Computed values

- Sr5(PO4)3Br in P63/m: r²SCAN high-frequency dielectric constant 2.88, lattice contribution to the static dielectric constant 6.94, n 1.70, linear birefringence 0.009, reflectivity below the band gap 0.067, electronic polarizability 28.7 Å³ per formula unit
- double perovskite La2NiRuO6: HSE high-frequency dielectric constant 5.45, n 2.33, linear birefringence 0.028, reflectivity below the band gap 0.160, electronic polarizability 17.6 Å³ per formula unit
- YAg3P2S8 in C2/c: r²SCAN high-frequency dielectric constant 5.65, lattice contribution to the static dielectric constant 4.36, n 2.38, linear birefringence 0.159, reflectivity below the band gap 0.166, electronic polarizability 45.3 Å³ per formula unit
- Sr2Bi2O7 in Imma: r²SCAN high-frequency dielectric constant 4.89, lattice contribution to the static dielectric constant 13.7, n 2.21, linear birefringence 0.076, reflectivity below the band gap 0.142, electronic polarizability 22.5 Å³ per formula unit